We ran r2SCAN with semicore states on an O atom (bonded to 3 In at 2.03 to 2.23 Å) in amorphous In-Ga-Zn oxide (In:Ga:Zn = 5:1:6) (defect-free, quenched sample 2) (remark: such values missed their lab check; a learned potential made the glass) and found that its C_Q(¹⁷O) is 5.39 MHz.

When an interstitial nitrogen atom in anatase TiO<sub>2</sub> (chemical potentials referenced to the elemental phases) is calculated with r2SCAN with HSE06 band edges (remark: a lower state may be missing; not checked against measurements), the defect formation enthalpy with the Fermi energy at midgap is 2.79 eV and the favoured charge state with the Fermi energy at the middle of the band gap is 3 e.

We ran r2SCAN+rVV10 on Ti_5 cluster adsorbed on Ta(110) (energetically best arrangement flat on the substrate) and found that its minimum Ti–Ti distance within the cluster is 2.80 Å, its closest contact with a surface Ta atom is 2.59 Å, its q<sub>B</sub>(cluster) is 2.26 e, its Hirshfeld net spin population N↑ − N↓ of the cluster is 3.6 μ_B and its cluster adhesion energy referenced to the unrelaxed gas-phase cluster in its supported shape (positive means bound) is 17.94 eV.

We ran LAK on NiSi in Pmmn (r2SCAN structure, axes a < b < c) and found that its ρ₀λ product along a (constant mean free path approximation) is 14.9 ×10⁻¹⁶ Ω m², its ρλ along the b axis at constant λ is 16.6 ×10⁻¹⁶ Ω m², its c-axis ρ₀λ figure of merit in the constant-mean-free-path approximation is 11.3 ×10⁻¹⁶ Ω m² and its ρλ (constant λ, from direction-averaged σ) is 13.9 ×10⁻¹⁶ Ω m².

When the gas-phase silylation TS for WOF<sub>4</sub> + Si<sub>2</sub>H<sub>6</sub> → WO(SiH<sub>3</sub>)F<sub>3</sub> + SiH<sub>3</sub>F (on the singlet surface) is calculated with ωB97X-D3(BJ), the d(Si–F) of the forming bond is 3.11 Å and the Mayer's bond order for the nascent silicon-fluorine bond is 0.03.

When the reaction Et2S → C4H9S* + H* (by C-H scission; Et2S = diethyl sulfide) on clean Mo(110) (A = 1.12 nm² per cell) is calculated with optB88-vdW//r2SCAN+rVV10 (remark: r2SCAN+rVV10 missed its lab check on barriers), the activation energy from the adsorbed state is 0.70 eV and the energy of the transition state with respect to the separated reactants is -1.40 eV.

We ran optB88-vdW on rev-vdW-DF2 geometries on an ordered monolayer of the carboxylic acid C13H26O2 (R-COOH → RCOO* + ½ H2, R = dodecyl) on clean W(110) (packing density 4.72 molecules/nm², 1 per supercell) (remark: this kind of calculation missed its lab check; such changes were mostly too negative; noisy by about 0.05 eV) and found that its overlayer-induced change in work function ΔW is -2.16 eV.

We ran RPBE on Rh on Ir's site in fcc Ir in Fm-3m (remark: the same calculation in PBEsol missed its lab check) and found that its triply degenerate eigenvalue of the elastic dipole tensor (> 0 for dilatation of the crystal) is -0.9 eV.

When a nitrogen vacancy next to phosphorus replacing silicon in beta-Si<sub>3</sub>N<sub>4</sub> (charge -1, spin 1/2, on the N site with 3 Si at a mean 1.74 Å, about C1 symmetry, nucleus: Si with 4 N at 1.73 to 1.74 Å, 3.14 Å from the atom with the most spin) is calculated with hybrid DFT (HSE06) (remark: this charge is never the stable one), the spin density integrated over the atom's Voronoi cell is 0.009 electrons, the l = 0 projected spin population in the atom's PAW sphere is 0.004 electrons and the spin-up minus spin-down p occupation in the atom's PAW sphere is 0.005 electrons.

When KAu<sub>4</sub>Sn<sub>6</sub> in Fddd (structure optimized with r2SCAN, axes chosen so that c > b > a) is calculated with HSE06 + Boltzmann transport with a constant relaxation time (remark: the same calculation in r2SCAN missed its lab check on Hall coefficients for a constant mean free path; so anisotropic that a polycrystal's value can lie far from the mean), the ordinary Hall coefficient for B ∥ a and ω<sub>cτ</sub> ≪ 1 at 295 K (R<sub>H</sub> < 0 for electrons) is 8.43 ×10⁻¹⁰ m³/C, the ordinary low-field Hall coefficient R<sub>H</sub> for B ∥ b at 295 K (negative for electrons) is 11.2 ×10⁻¹⁰ m³/C, the R<sub>H</sub> (ordinary, B → 0, B ∥ c, T = 295 K, negative if electron-like) is 1.78 ×10⁻¹⁰ m³/C and the ordinary R<sub>H</sub> at 295 K (low-field limit, directional average, negative if electron-like) is 7.13 ×10⁻¹⁰ m³/C.

We ran LAK ΔSCF on r2SCAN geometries on an In atom (neighbours O at 2.06, 2.12, 2.17, 2.20 and 2.25 Å; nearest metal Zn at 3.04 Å; 2.66 Å from the defect) at interstitial H (charge +1; as a hydroxyl; nearest metals Zn at 2.4 Å, In at 2.7 Å, In at 2.7 Å, In at 2.7 Å and Ga at 3.4 Å) in amorphous In-Ga-Zn-O (In:Ga:Zn = 3:1:2) (remark: not checked against measurements; a learned potential made the glass; without the cell's charged background, about 0.2 eV higher per unit of positive charge) and found that its In 3d core-level binding energy shift relative to the In average in the defect-free film is 0.00 eV.

We ran rev-vdW-DF2 on BH* on Pt(111) (in-plane cell area 1.29 nm²) and found that its eΦ at an adsorbate coverage of 14.8 per nm² is 5.22 eV and its average Bader charge per adsorbate at a coverage of 14.8 nm⁻² is 0.46 e.

When the splitting of CHCHC* into CHC* and CH* on the tetragonal MoSi<sub>2</sub>(112) surface with silicon as the outermost layer is calculated with r2SCAN+rVV10//rev-vdW-DF2 (remark: not checked against measurements; the surface itself rearranges), the ΔE<sub>rxn</sub> (species adsorbed separately) is -0.06 eV.

When the reaction O-H* + MoCl5 → O-MoCl4* + HCl at a full inhibitor layer of benzotriazole (bound by benzotriazole + OH* → C6H4N3* + H2O; 3.6 per nm²) on a-Al<sub>2</sub>O<sub>3</sub> (7.2 OH/nm²) (1.11 nm² slab cell, gas phase at 10 Pa) is calculated with transition-state theory on optB88-vdW//r2SCAN+rVV10 (remark: not checked against measurements; a structure isn't fully relaxed; from a constrained structure, not a true saddle; one patch of a glass that a learned potential made; the slab has a lower form; with estimated vibrations), the log10 k<sub>fwd</sub> (k<sub>fwd</sub> in s⁻¹, adsorbed reactant) at 400 °C is -19.4.

When TiSi<sub>2</sub> in Fddd (C54 phase, b < a < c, uniaxial tension along [010], all other stress components relaxed) is calculated with RPBE, the true axial stress σ<sub>t</sub> under 1% tensile strain is 2.78 GPa, the true axial stress σ<sub>t</sub> under 2.5% tensile strain is 6.58 GPa, the true axial stress σ<sub>t</sub> under 5% tensile strain is 12.0 GPa, the true axial stress σ<sub>t</sub> under 7.5% tensile strain is 16.3 GPa, the true axial stress σ<sub>t</sub> under 10% tensile strain is 19.9 GPa and the true axial stress σ<sub>t</sub> under 12.5% tensile strain is 22.6 GPa.

When the band of the symmetric Si-H stretch of SiH3 bonded to Ge (mixed with the antisymmetric Si-H stretch of SiH3 bonded to Si; 2 modes per cell) at the reacting site after the step Si2H6(g) → SiH3* + SiH3* (at neighbouring atoms of two dimers in one row (bare Si and bare Ge)) on Si(001)-2×1 with adsorbed H on all spectator sites (in-plane cell area of 2.4 nm²) is calculated with DFT (PBEsol) (remark: the product may have lower forms), the average length of the stretching bonds is 1.499 Å.

We ran HSE06-D3(BJ)//r2SCAN+rVV10 with a CCSD(T) cluster correction on the reaction H(g) + CH3* → CH4(g) (abstraction by a radical) at a surface C atom on 4H-SiC(000-1) slab with the remaining surface sites capped by H atoms (one C neighbour carrying H, 0.98 nm² slab cell) (remark: not checked against measurements) and found that its energy change on reactant adsorption (adsorbed minus separated) is 0.00 eV, its E(separated products) − E(separated reactants) is -0.89 eV, its relative energy of the adsorbed product state before desorption (separated reactants = 0) is -1.05 eV and its desorption energy E<sub>des</sub> of the gaseous product is 0.16 eV.

When the reaction C6H6N* + H2O → aniline + OH* at a full inhibitor layer of aniline (bound by aniline + OH* → C6H6N* + H2O; 2.3 per nm²) on hydroxylated m-ZrO<sub>2</sub>(-111) with 4.5 bridging OH/nm² (A = 1.33 nm² per cell) is calculated with HSE06-D3(BJ)//r2SCAN+rVV10 (remark: r2SCAN+rVV10 missed its lab check on layers' densities and losses), the activation energy from the adsorbed state is 0.32 eV, the energy of the transition state with respect to the separated reactants is -0.56 eV, the final-state energy with products adsorbed, relative to reactants at infinite separation is -1.09 eV, the ΔE, separated reactants → separated products is 0.35 eV and the product desorption energy is 1.44 eV.

When the reactant complex of the gas-phase ligand exchange CuCl + SiH3N(CH3)2 → Cu(N(CH3)2) + SiH3Cl (total electron spin 0) is calculated with ωB97M-V//ωB97X-D3(BJ) (remark: not checked against measurements), the H<sub>rel</sub> (298 K, separated reactants as zero) is -150.6 kJ/mol.

When C_i near the SiO<sub>2</sub>/4H-SiC(11-20) interface (0.9 Å into the amorphous SiO2 from interface 1, bonded to 1 C + 1 O at charge +2, bonded to 1 O at charge -2) is calculated with hybrid DFT (HSE06) (remark: one site in one model; one charge is only metastable; includes a wider rearrangement of the stack; the defect moves or rebonds away from this site; not converged with the cell's size; its depth differs with its charge; this method missed its lab check), the trap energy E<sub>T</sub> − E<sub>V</sub> for the 0/-1 transition, with E<sub>V</sub> of 4H-SiC is 3.85 eV, the energy of the 4H-SiC CBM above the 0/-1 transition level is -0.72 eV, the thermodynamic transition level ε(0/-1) relative to the valence band maximum of amorphous SiO<sub>2</sub> is 6.24 eV, the (0/-1) charge transition level below the CBM of amorphous SiO<sub>2</sub> is 1.23 eV, the trap energy E<sub>T</sub> − E<sub>V</sub> for the 0/-2 transition, with E<sub>V</sub> of 4H-SiC is 3.26 eV and the energy of the 4H-SiC CBM above the 0/-2 transition level is -0.12 eV.

We ran HISS on molybdenum replacing hafnium in m-HfO<sub>2</sub> (net spin moment: 1 μB for charge -3, 0 μB for charge -4, metastable defect configuration for charge -3) (remark: one charge is never the lowest (negative U); such barriers missed their lab check, and real ones can be far lower) and found that its classical electron capture barrier at charge -3 from the configuration coordinate diagram is 0.21 eV and its Marcus barrier for electron capture in charge state -3 is 0.20 eV.

When a Ga atom (bonded to 3 N at 1.87 to 1.88 Å; 2.4 Å from the defect's centre; 5.7 Å into the GaN from the interface at the Ga face (0001) of GaN) (the higher in binding energy of 2 such) at an N vacancy (charge +3; 5.9 Å into the GaN from the interface at the N face (000-1) of GaN) in a stack of SiO<sub>2</sub>/GaN system (polar GaN orientations) is calculated with HSE06 ΔSCF (remark: atoms' shifts narrowly missed their lab check; one small model of the interface; not converged with the cell's size), the Ga 2p core-level shift relative to the mean binding energy inside defect-free GaN is 1.87 eV.

We ran HSE06 on r2SCAN geometries on an O atom (bonded to 1 In, 1 Ga and 1 Zn at 1.83 to 2.18 Å) in amorphous InGaZnO<sub>4</sub> generated with a cooling rate of 270 K/ps (non-defective cell, melt-quench realization 3) (remark: such values missed their lab check; a learned potential made the glass) and found that its C_Q(¹⁷O) is -4.56 MHz.

We ran ωB97M-V//ωB97X-D3(BJ) on the gas-phase dissociation ScH(vinyl)2⁻ (rearranged) → Sc(vinyl)2⁻ (rearranged) + H (remark: not checked against measurements) and found that its dissociation energy (T = 0 K) is 3.16 eV.